Simulation summary

Calculations on Au2AgIn (P4/mmm) with r²SCAN+D3(BJ) yield a formation energy of -0.1 eV/atom.